DFT results

1. BaH2CdO2Cl2 (P3m1, No. 156): rev-vdW-DF2 hole mass (harmonic mean over directions) 2.507 m_e
2. HfZrPtSe3STe2 (Cm): r2SCAN+D3(BJ) hole mass (harmonic mean over directions) 0.313 m_e, highest zone-centre vibration of the computed cell 370.9 cm⁻¹
3. Cs3RbAu2AsP (Pm, No. 6): OFR2 hole mass (harmonic mean over directions) 1.097 m_e
4. ordered Sc0.5In0.5N (Pmma, No. 51): PBEsol hole mass (harmonic mean over directions) 0.740 m_e, shear modulus (Hill average) 58.70 GPa, Young's modulus (Hill average) 156.6 GPa, Poisson's ratio (Hill average) 0.334, longitudinal speed of sound in a polycrystal 6.486 km/s
5. ordered MgSe0.8Te0.2 (R3m, No. 160): TASK hole mass (harmonic mean over directions) 0.588 m_e
6. Y2Se2S (P-1): r2SCAN hole mass (harmonic mean over directions) 0.585 m_e, highest zone-centre vibration of the computed cell 279.3 cm⁻¹, energy of mixing from Y2Se3 and Y2S3 in the C2/m structure -1.570 meV/atom
7. Cs2RuZnC6N6 (Fm-3m, No. 225): LDA hole mass (harmonic mean over directions) 2.086 m_e
8. CaBi2S2O2 (Cm, No. 8): r2SCAN hole mass (harmonic mean over directions) 1.219 m_e, highest zone-centre vibration of the computed cell 470.4 cm⁻¹
9. Sc5AuS8 (F-43m, No. 216): LDA hole mass (harmonic mean over directions) 0.705 m_e
10. MgCd2HgS4 (Pm, No. 6): MS-PBEl hole mass (harmonic mean over directions) 0.439 m_e
11. Sb2GeO5 (Cmc21, No. 36): r2SCAN (remark: doubtful) hole mass (harmonic mean over directions) 1.860 m_e
12. SrCa5O6 (C2/m, No. 12): v2-sregTM hole mass (harmonic mean over directions) 0.862 m_e
13. TiSi4C5 (I-4m2, No. 119): optB88-vdW (remark: doubtful) hole mass (harmonic mean over directions) 0.647 m_e
14. Ag4Al4S5O3 (P1, No. 1): optB88-vdW hole mass (harmonic mean over directions) 1.095 m_e
15. Cu2Al2STe3 (C2, No. 5): r2SCAN+D3(BJ)-ATM hole mass (harmonic mean over directions) 0.358 m_e
16. Li2HgGeS2Se2 (C2, No. 5): LDA (remark: doubtful) hole mass (harmonic mean over directions) 0.427 m_e
17. MgZn2S2Se (I-4m2, No. 119): LDA hole mass (harmonic mean over directions) 0.411 m_e, shear modulus (Hill average) 23.85 GPa, Young's modulus (Hill average) 64.75 GPa, elastic constant C11 118.2 GPa, elastic constant C12 43.91 GPa
18. SrSnV2O8 (P-3m1, No. 164): LDA+U (remark: doubtful) hole mass (harmonic mean over directions) 1.937 m_e
19. NaBeAs (P-6m2, No. 187): r2SCAN hole mass (harmonic mean over directions) 0.538 m_e, energy relative to the P63/mmc structure 24.03 meV/atom
20. Ga5NP4 (Imm2, No. 44): r2SCAN hole mass (harmonic mean over directions) 0.340 m_e
21. KLi2As (R3m): PBEsol (remark: doubtful: the gap is so narrow that the bands may be inverted) hole mass (harmonic mean over directions) 0.505 m_e
22. Ba2Zn2OSe2F2 (I4/mmm, No. 139): optB88-vdW hole mass (harmonic mean over directions) 2.004 m_e
23. La2GaSbTe6 (Cm, No. 8): r2SCAN+D3(BJ)-ATM (remark: doubtful: the gap is so narrow that the bands may be inverted) hole mass (harmonic mean over directions) 0.619 m_e
24. SrAlGaGe2O8 (P3, No. 143): r2SCAN (remark: doubtful) hole mass (harmonic mean over directions) 5.795 m_e
25. Cs2AuCuSe2 (C2/m): r2SCAN (remark: doubtful) hole mass (harmonic mean over directions) 0.462 m_e
26. MgCd2Zn2O5 (R3m, No. 160): r2SCAN+rVV10 hole mass (harmonic mean over directions) 0.560 m_e
27. Sc3Y2GaN6 (P-6m2, No. 187): r2SCAN hole mass (harmonic mean over directions) 0.377 m_e
28. Mo3WS12 (P4): r2SCAN+D3(BJ) hole mass (harmonic mean over directions) 2.297 m_e, highest zone-centre vibration of the computed cell 565.4 cm⁻¹
29. Li2YSbTeSe3 (Pm): PBEsol hole mass (harmonic mean over directions) 0.264 m_e, highest zone-centre vibration of the computed cell 280.4 cm⁻¹, energy of mixing from Li2YSbTe4 and Li2YSbSe4 in the P2/m structure 18.88 meV/atom
30. Sn6S3Te2Se (Cm): r2SCAN (remark: doubtful: the gap is so narrow that the bands may be inverted) hole mass (harmonic mean over directions) 0.100 m_e
31. SrSnN2O8 (C2/m, No. 12): r2SCAN+D3(BJ)-ATM (remark: doubtful) hole mass (harmonic mean over directions) 2.131 m_e
32. Cd2Zn2S3Se (P3m1, No. 156): r2SCAN hole mass (harmonic mean over directions) 0.426 m_e